Formula  Case  Theory  Remark  Result
the reaction SiCl2N(C(CH3)(NCH3))(CH3)* → Me-amd* + SiCl2* on Si-terminated CoSi2(111)  Me-amd: N,N'-dimethylacetamidinate  rev-vdW-DF2  this method missed its lab check  activation barrier from the adsorbed reactant 0.73 eV
amorphous-phase Al<sub>2</sub>O<sub>3</sub>  one Kr atom, at the migration bottleneck of one glass model, inside a ring with 5 Al and 5 O members, centred 1.22 Å from the nearest atom before gas insertion, tightest contact 2.44 Å from guest Kr to host O  PBE0-D3(BJ) on r2SCAN+rVV10 geometries  not checked against measurements; a learned potential made the glass; bonds of the glass change  barrier to permeation (highest point of the easiest path through the glass, relative to the free gas) 5.40 eV; barrier to diffusion (highest point of the easiest path through the glass, relative to the lowest site) 3.26 eV
the reaction N2H4* → NH2NH* + H* on Rh(111) precovered with 4.0 NH per nm²  1.01 nm² cell  r2SCAN+rVV10//rev-vdW-DF2  not checked against measurements; the slab's lower magnetic state isn't used  reaction energy (each species adsorbed separately) -0.30 eV
self-supporting (001)-cut sheet of tetragonal anatase (I41/amd) TiO<sub>2</sub> made up of 6 layers of cations  2×2 cell of area 57 Å², 3 O on each side replaced one-for-one with NH  one-shot HSE06 on r2SCAN+rVV10 orbitals and geometries  this method missed its lab check; sensitive to the arrangement of H; the k-mesh can miss a band edge  ionisation energy (from the bulk band edge, mean of both faces) 7.49 eV